Computed values

We ran DFT (r2SCAN) on ScCo₂Al₁₀ in Cmcm and found that its V_zz at the Sc nucleus is 1.25 ×10²¹ V/m², its quadrupole asymmetry parameter for scandium is 0.58, its abs(C_Q) for Sc is 6.67 MHz, its position of the highest-frequency peak in the scandium NQR spectrum is 1.38 MHz, its V_zz at the Co nucleus is 0.83 ×10²¹ V/m² and its quadrupole asymmetry parameter for cobalt is 0.59.
We ran DFT (r2SCAN) on Cu₃AuZn₂ in C2/c and found that its L* is 86, its a* (CIELAB colour) is 2, its colour coordinate b* is 15 and its CIELAB chroma C* is 15.